MACE-MPA-0 (machine-learned potential) run on tetragonal Ba3Ru4Ga4 (I-42m), O_i⁰ center, 33-atom cell, chemical potentials of the pure elements finished: energy of formation = -2.67 eV
r2SCAN run on SrRh6Ge3Si (P-6m2), neutral Ge-on-Rh antisite (12-fold site), 33-atom cell, from the pure elements finished: energy of formation = 1.52 eV
r2SCAN+rVV10 run on hexagonal SiBi3O7 (P6_3), V_O⁰ center (3-fold site), 44-atom cell, chemical potentials of the pure elements finished: energy of formation = -0.17 eV
r2SCAN+SOC run on rhombohedral SrPtCuZn (R3m), Sr_i⁰ center, 32-atom cell, chemical potentials of the pure elements (remark: doubtful: it includes the strain energy of another functional's geometry) finished: energy of formation = 1.95 eV
PBEsol run on orthorhombic AgCu7 (Cmmm), Ag_Cu⁰ center (site 2 of 3), supercell of 32 atoms, under copper-rich conditions finished: energy of formation = -0.03 eV
r2SCAN+SOC run on tetragonal YRhPtSi2 (I-4m2), Si_Rh⁰ center, 25-atom cell, chemical potentials of the pure elements (remark: doubtful: it includes the strain energy of another functional's geometry) finished: energy of formation = 2.33 eV
HSE06 run on rhombohedral SrCaNI (R3m), Ca_i⁰ center, 28-atom cell, chemical potentials of the pure elements (remark: doubtful: it includes the strain energy of another functional's geometry) finished: energy of formation = 4.65 eV
HSE06 run on ZrSeTe, V_Se⁰ center in a sheet, 36-atom cell, chemical potentials of the pure elements (remark: doubtful: it includes the strain energy of another functional's geometry) finished: energy of formation = 3.23 eV